At the PET-MAD-S 1.6+D3(BJ) (machine-learned potential) level, monoclinic MgZnBr<sub>4</sub> (P2/m) shows a formation enthalpy of -1.54 eV atom⁻¹.
At the DFT-PBEsol level, Li substituting for Zn in Mg5Zn (P2/m) (1 in 4) shows a lattice parameter along the a axis of 5.372 Å, a lattice parameter b of 3.173 Å, a unit-cell parameter c of 14.75 Å, an average bond length at the dopant site (12 nearest neighbors) of 3.041 Å and a volume change per atom of 0.753 %.